1. B1 MgO with 2 of its Mg atoms replaced by Sc and 1 Mg site left vacant, in 16 formula units, lowest arrangement found, stress-free, space group Fmm2, pseudocubic axes a ≤ b ≤ c, single domain at 0 K and fixed strain: DFT (LDA) (remark: not checked against measurements; r2SCAN+rVV10 misses the rise in permittivity seen in real (Be,Mg)O films) c-axis relative permittivity between −1 and +1 MV/cm 11.6, induced polarization along c at 1 MV/cm 0.94 μC/cm², energy stored per unit volume in a 1 MV/cm field parallel to c 0.47 J/cm³
2. perovskite SrHfO3 with 1 Zn and 2 Ta both substituting for Hf per 8 formula units, lowest arrangement found, stress-free, space group P-1, pseudocubic axes a ≤ b ≤ c, single domain at 0 K and fixed strain: DFT (LDA) (remark: not checked against measurements) b-axis relative permittivity between −1 and +1 MV/cm 33.7, b-axis polarization induced by an electric field of 1 MV/cm 2.90 μC/cm², volumetric capacitive energy density at 1 MV cm⁻¹ along b 1.44 J/cm³
3. rutile-phase TiO2 doped substitutionally with 1 In in place of Ti and interstitially with 1 Li per 16 formula units, lowest arrangement found, stress-free, space group P1, the ideal rutile cell's axes a ≤ b, single domain at 0 K and fixed strain: DFT (PBEsol) (remark: the same calculation in r2SCAN+rVV10 missed its lab check; the rutile cell can't hold a distortion that may lower it; undoped rutile TiO2 comes out much too soft) c-axis relative permittivity between −1 and +1 MV/cm 211, field-induced polarisation along c at 1 MV/cm, stiffer sense 16.55 μC/cm², U_stored (1 MV/cm, E ∥ c, stiffer polarity) 7.89 J/cm³, induced polarization at 1 MV/cm in the softer direction along the c axis 20.60 μC/cm², stored energy density at 1 MV/cm along c (softer field polarity) 10.52 J/cm³
4. perovskite superlattice with BaTiO3 and BaZrO3 layered parallel to the (111) plane, 2 and 2 cation planes in turn, stress-free, space group P1, pseudocubic axes a ≤ b ≤ c, single domain at 0 K and fixed strain: DFT (PBEsol) (remark: the same calculation in r2SCAN+rVV10 missed its lab check; functionals disagree on whether it's polar; the cell is polar, so this may be a frozen ferroelectric's response) finite-field dielectric constant along the stacking direction between ±1 MV/cm 131, polarization induced by 1 MV/cm normal to the layers, in the stiffer sense 10.97 μC/cm², Wst at 1 MV/cm out of plane, in the stiffer sense 5.38 J/cm³, induced polarisation at 1 MV/cm normal to the layers, in the softer sense 12.04 μC/cm², energy density stored at 1 MV/cm normal to the layers, in the softer sense 5.71 J/cm³
5. rock-salt SrO supercell with 1 of its 16 Sr atoms replaced by Mg, stress-free, space group R3m, pseudocubic axes a ≤ b ≤ c, single domain at 0 K and fixed strain: DFT (PBEsol) (remark: not checked against measurements) c-axis relative permittivity between −1 and +1 MV/cm 18.5, field-induced polarisation along c at 1 MV/cm, stiffer sense 1.53 μC/cm², U_stored (1 MV/cm, E ∥ c, stiffer polarity) 0.76 J/cm³, induced polarization at 1 MV/cm in the softer direction along the c axis 1.58 μC/cm², stored energy density at 1 MV/cm along c (softer field polarity) 0.79 J/cm³
6. perovskite BaZrO3 with 1 Mg and 1 W both substituting for Zr per 8 formula units, lowest arrangement found, stress-free, space group C2/m, pseudocubic axes a ≤ b ≤ c, single domain at 0 K and fixed strain: DFT (LDA) (remark: not checked against measurements) b-axis relative permittivity between −1 and +1 MV/cm 68.5, b-axis polarization induced by an electric field of 1 MV/cm 5.98 μC/cm², volumetric capacitive energy density at 1 MV cm⁻¹ along b 2.91 J/cm³
7. Ruddlesden-Popper-type Sr4Ti3O10 with barium substituting for 2 of the strontium atoms in 2 formula units, lowest arrangement found, stress-free, space group I4mm, the ideal Ruddlesden-Popper cell's axes a ≤ b, single domain at 0 K and fixed strain: DFT (LDA) (remark: the same calculation in r2SCAN+rVV10 missed its lab check; functionals disagree on whether it's polar; the cell is polar, so this may be a frozen ferroelectric's response) b-axis relative permittivity between −1 and +1 MV/cm 148, b-axis polarization induced by an electric field of 1 MV/cm 13.00 μC/cm², volumetric capacitive energy density at 1 MV cm⁻¹ along b 5.09 J/cm³
8. perovskite BaTiO3 with 1 Mg for Ti and 2 La for Ba in 8 formula units, lowest arrangement found, stress-free, space group Cm, pseudocubic axes a ≤ b ≤ c, single domain at 0 K and fixed strain: r2SCAN+rVV10 with PBEsol's Born charges and ε∞ (remark: this method missed its lab check; functionals disagree on whether it's polar; seems to include a switch that may be irreversible; the cell is polar, so this may be a frozen ferroelectric's response) secant permittivity along a between ±1 MV/cm 183, a-axis polarisation induced by a field of 1 MV/cm in the less polarisable sense 10.44 μC/cm², stored energy density at 1 MV/cm along a (stiffer field polarity) 4.04 J/cm³, induced dipole moment per unit volume along a at 1 MV/cm (softer bias polarity) 21.78 μC/cm², dielectric energy density under 1 MV/cm applied in the more polarizable sense along a 4.17 J/cm³
9. rutile TiO2 with 3 Ta for Ti and 1 Li for Ti in 16 formula units, lowest arrangement found, stress-free, space group Cm, the ideal rutile cell's axes a ≤ b, single domain at 0 K and fixed strain: DFT (LDA) (remark: the same calculation in r2SCAN+rVV10 missed its lab check; the rutile cell can't hold a distortion that may lower it; functionals disagree on how polar it is; the cell is polar, so this may be a frozen ferroelectric's response; undoped rutile TiO2 comes out much too soft) b-axis relative permittivity between −1 and +1 MV/cm 129, b-axis induced polarization at E = 1 MV/cm (stiffer bias polarity) 11.26 μC/cm², dielectric energy density at 1 MV/cm applied in the less easily polarised sense of the b axis 5.25 J/cm³, induced polarisation along the b axis at 1 MV/cm (softer polarity) 11.47 μC/cm², energy-storage density W at E = 1 MV/cm (E ∥ b, softer polarity) 5.36 J/cm³
10. perovskite polymorph of KTaO3, stress-free, space group Pm-3m, pseudocubic axes a ≤ b ≤ c, single domain at 0 K and fixed strain: r2SCAN+rVV10 with PBEsol's Born charges and ε∞ (remark: this method missed its lab check; the soft mode is very sensitive to the pseudopotentials) b-axis relative permittivity between −1 and +1 MV/cm 136, b-axis polarization induced by an electric field of 1 MV/cm 11.92 μC/cm², volumetric capacitive energy density at 1 MV cm⁻¹ along b 4.73 J/cm³
11. perovskite BaZrO3 with 1 La for Ba and 1 K for Ba in 8 formula units, lowest arrangement found, stress-free, space group P-4m2, pseudocubic axes a ≤ b ≤ c, single domain at 0 K and fixed strain: DFT (LDA) (remark: not checked against measurements) b-axis relative permittivity between −1 and +1 MV/cm 44.3, b-axis polarization induced by an electric field of 1 MV/cm 3.84 μC/cm², volumetric capacitive energy density at 1 MV cm⁻¹ along b 1.93 J/cm³
12. rutile-type TiO2–ZrO2 superlattice with (101) interfaces, 2 and 2 cation planes in turn, stress-free, space group P21/c, the ideal rutile cell's axes, single domain at 0 K and fixed strain: r2SCAN+rVV10 with PBEsol's Born charges and ε∞ (remark: this method missed its lab check; undoped rutile TiO2 comes out much too soft) finite-field dielectric constant along the stacking direction between ±1 MV/cm 60.0, ΔP⊥ at an out-of-plane field of 1 MV/cm 5.22 μC/cm², energy stored per unit volume at 1 MV/cm along the layer normal 2.60 J/cm³
13. CaTiO3 (perovskite, 8 f.u. cell, 4 Na in place of Ca, 4 Nb in place of Ti), one quasi-random cell, stress-free, space group P1, pseudocubic axes a ≤ b ≤ c, single domain at 0 K and fixed strain: r2SCAN+rVV10 with PBEsol's Born charges and ε∞ (remark: this method missed its lab check; the perovskite cell's tilts and polarity may come from its cation order; seems to include a switch that may be irreversible; the cell is polar, so this may be a frozen ferroelectric's response; r2SCAN+rVV10 overestimates undoped CaTiO3's permittivity) secant permittivity along a between ±1 MV/cm 180, a-axis polarisation induced by a field of 1 MV/cm in the less polarisable sense 10.84 μC/cm², stored energy density at 1 MV/cm along a (stiffer field polarity) 4.84 J/cm³